[GGA-PBEsol] W (space group Im-3m), randomly placed Cr atoms on W sites, 25.0 per 100 lattice sites: volumetric mass density = 17.2 g/cm^3, (V − V_perfect)/V_perfect at equal number of lattice sites (uncertainty ≥ 0.5 pp) = -6.3 %
[GGA-PBEsol] copper dialuminide (space group I4/mcm, no. 140), randomly distributed Sb_Al substitutional defects, Al-site fraction 4%, overall site fraction 2.9/100: volumetric mass density = 4.73 g/cm^3, (V − V_perfect)/V_perfect at equal number of lattice sites (uncertainty ≥ 0.5 pp) = 1.6 %
[GGA-PBEsol] iridium (space group Fm-3m, no. 225), randomly distributed Cu_Ir substitutional defects, 5.8 for every 100 atomic sites of the perfect crystal: volumetric mass density = 22.0 g/cm^3, (V − V_perfect)/V_perfect at equal number of lattice sites (uncertainty ≥ 0.5 pp) = -0.8 %
[GGA-PBEsol] Ni3Al (space group Pm-3m), randomly placed Ni atoms on Al sites, 2.9 per 100 lattice sites, or 12% of the Al sites, begun with parallel moments: volumetric mass density = 7.94 g/cm^3, (V − V_perfect)/V_perfect at equal number of lattice sites (uncertainty ≥ 0.5 pp) = -0.4 %
[r²SCAN+rVV10] wurtzite AlN co-doped with 25% Mg and 25% Hf on the cation sublattice, with the dopants filling adjacent basal planes one after another, supercell of Al24Mg12Hf12N48, σ_ij = 0 for all components: crystallographic density = 5.382 g/cm^3, effective polar phonon frequency perpendicular to c = 579 1/cm, effective polar-mode frequency along the c-axis = 549 1/cm